Within r²SCAN+rVV10, a neutral yttrium-on-magnesium antisite (Y<sub>Mg</sub>) (site 1 of 2) in C14 Mg<sub>2</sub>Y (36-atom cell) is found to have a density of states within about 0.4 eV of the Fermi energy of 0.982 states/eV per atom.

Se substituting for P in MoP in P3m1 (1 in 18) was studied in DFT (PBEsol), where its density of states within about 0.4 eV of the Fermi energy equals 0.400 states/eV per atom.

Si2GeSn in P3m1 was studied in MS2, where its density of states within about 0.4 eV of the Fermi energy equals 0.036 states/eV per atom.

A barium dopant on a strontium site (Ba<sub>Sr</sub>) in B<sub>4</sub>C<sub>4</sub>SrZr in P4/m, #83 (1 in 4) was studied in DFT (PBEsol), where its density of states within about 0.4 eV of the Fermi energy equals 0.119 states/eV per atom.

Within DFT (PBE), CuRh in P4/mmm, #123 (remark: doubtful) is found to have a density of states within about 0.4 eV of the Fermi energy of 1.507 states/eV per atom.

Within DFT (PBEsol), Al<sub>3</sub>Ir in P6<sub>3</sub>/mmc, #194 is found to have a density of states within about 0.4 eV of the Fermi energy of 0.290 states/eV per atom.

A niobium dopant on a rhenium site (Nb<sub>Re</sub>) in rhenium trioxide in P6<sub>3</sub>22, #182 (under +1.5% of biaxial strain in the (0001) plane, 25% Nb) was studied in DFT (PBEsol), where its density of states within about 0.4 eV of the Fermi energy equals 0.247 states/eV per atom.

Within DFT (PBE), bcc antimony is found to have a density of states within about 0.4 eV of the Fermi energy of 0.665 states/eV per atom.